DFT results

1. direct dissociation of CO* to adsorbed C and adsorbed O over Ru(101̄5): harmonic transition-state theory on r2SCAN+rVV10//rev-vdW-DF2 (remark: the same calculation in rev-vdW-DF2 missed its lab check on barriers) log10(kf/s⁻¹) at 200 °C 3.0, log10(kf/s⁻¹) at 300 °C 4.7, log10(kf/s⁻¹) at 400 °C 5.9, log10 of the site-normalized backward rate constant in s⁻¹ at unit coverages, 300 °C 1.0, log10 of the reactive sticking coefficient at 300 °C 0.0
2. SiF* + H* -> HF* + Si* step on the Rh(211) slab: harmonic transition-state theory on r2SCAN+rVV10//rev-vdW-DF2 (remark: the same calculation in rev-vdW-DF2 missed its lab check on barriers; the slab's lower magnetic state isn't used) log10(kf/s⁻¹) at 200 °C, per site at unit coverages -9.6, log10(kf/s⁻¹) at 300 °C, per site at unit coverages -5.6, log10(kf/s⁻¹) at 400 °C, per site at unit coverages -2.8, log10 of the site-normalized backward rate constant in s⁻¹ at unit coverages, 300 °C 9.8
3. reaction dmap* → CH3CHCH2N(CH3)CH3* + O* on Ni/Si-terminated NiSi(111), dmap: 1-dimethylamino-2-propoxide: harmonic transition-state theory on RPBE//rev-vdW-DF2 (remark: further bonds break past the saddle) log10(kf/s⁻¹) at 200 °C 2.3, log10(kf/s⁻¹) at 300 °C 4.2, log10(kf/s⁻¹) at 400 °C 5.6, log10 of the site-normalized backward rate constant in s⁻¹ at unit coverages, 300 °C -5.9
4. reaction cyclo[C(CF3)CHC(CF3)OSiO]* → SiOC(CF3)(CHC(CF3)(O))* on Ir(211): harmonic transition-state theory on rev-vdW-DF2 (remark: this method missed its lab check on barriers) log10(kf/s⁻¹) at 200 °C 7.0, log10(kf/s⁻¹) at 300 °C 8.0, log10(kf/s⁻¹) at 400 °C 8.7, log₁₀ of the backward rate constant kb (s⁻¹) at 300 °C 8.1
5. elementary step CH₂CHC* + * → CHCHC* + H* on tetragonal MoSi₂(112) with Si termination: harmonic transition-state theory on rev-vdW-DF2 (remark: this method missed its lab check on barriers) log10(kf/s⁻¹) at 200 °C -1.1, log10(kf/s⁻¹) at 300 °C 1.4, log10(kf/s⁻¹) at 400 °C 3.2, log10 of the site-normalized backward rate constant in s⁻¹ at unit coverages, 300 °C 1.4
6. Al(CH₃)ClF(ads) → Al(CH₃)Cl(ads) + F(ads) on IrAl(110) with mixed Al/Ir termination: harmonic transition-state theory on r2SCAN+rVV10//rev-vdW-DF2 (remark: the same calculation in rev-vdW-DF2 missed its lab check on barriers) log10(kf/s⁻¹) at 200 °C 2.7, log10(kf/s⁻¹) at 300 °C 4.7, log10(kf/s⁻¹) at 400 °C 6.1, log10 of the site-normalized backward rate constant in s⁻¹ at unit coverages, 300 °C 12.3, log10 of the reactive sticking coefficient at 300 °C 0.0
7. SiO* + * → O* + Si* on Mo(321), with * a surface site: harmonic transition-state theory on RPBE//rev-vdW-DF2 (remark: the barrier may be too low, as DFT didn't follow the whole path) log10(kf/s⁻¹) at 200 °C 8.8, log10(kf/s⁻¹) at 300 °C 9.6, log10(kf/s⁻¹) at 400 °C 10.1, log10 of the site-normalized backward rate constant in s⁻¹ at unit coverages, 300 °C 5.9, log10 of the reactive sticking coefficient at 300 °C 0.0
8. the reaction CuI* + BH2* → Cu* + BH2I* on Cu(111): harmonic transition-state theory on optB88-vdW//rev-vdW-DF2 (remark: the same calculation in rev-vdW-DF2 missed its lab check on barriers; no saddle was found on the path; a reactant or product has no intact minimum) log10(kf/s⁻¹) at 200 °C, per site at unit coverages 10.1, log10(kf/s⁻¹) at 300 °C, per site at unit coverages 10.7, log10(kf/s⁻¹) at 400 °C, per site at unit coverages 11.1
9. surface reaction AlH₂I* → AlH₂* + I* on the Al-terminated γ-TiAl(110) surface: harmonic transition-state theory on RPBE//rev-vdW-DF2 (remark: a bond is so stretched that an adsorbate may be little more than its pieces) log10(kf/s⁻¹) at 200 °C 9.1, log10(kf/s⁻¹) at 300 °C 9.7, log10(kf/s⁻¹) at 400 °C 10.2
10. splitting of surface-bound Rh(CH₃CH(CH₂)CH₃)(PF₃)₂ into Rh(PF₃)₂ and CH₃CH(CH₂)CH₃ adsorbates on the aluminum/rhodium-terminated (110) face of RhAl: harmonic transition-state theory on rev-vdW-DF2 (remark: this method missed its lab check on barriers) log10(kf/s⁻¹) at 200 °C 7.9, log10(kf/s⁻¹) at 300 °C 8.8, log10(kf/s⁻¹) at 400 °C 9.4, log10 of the site-normalized backward rate constant in s⁻¹ at unit coverages, 300 °C 4.3
11. step in which adsorbed WCl₅ and adsorbed Al react to give adsorbed WCl₄ and adsorbed AlCl on W(110): harmonic transition-state theory on optB88-vdW//rev-vdW-DF2 (remark: the same calculation in rev-vdW-DF2 missed its lab check on barriers; only an estimate, as no saddle converged) log10(kf/s⁻¹) at 200 °C, per site at unit coverages 12.1, log10(kf/s⁻¹) at 300 °C, per site at unit coverages 12.2, log10(kf/s⁻¹) at 400 °C, per site at unit coverages 12.2, log10 of the site-normalized backward rate constant in s⁻¹ at unit coverages, 300 °C 5.0
12. Ta(cyclo[CCHCHCHCH])* dissociation on Si-terminated TaSi₂(101̄2) (forming Ta* + cyclo[CCHCHCHCH]*): harmonic transition-state theory on rev-vdW-DF2 (remark: this method missed its lab check on barriers) log10(kf/s⁻¹) at 200 °C -18.9, log10(kf/s⁻¹) at 300 °C -13.2, log10(kf/s⁻¹) at 400 °C -9.2, log10 of the site-normalized backward rate constant in s⁻¹ at unit coverages, 300 °C 4.0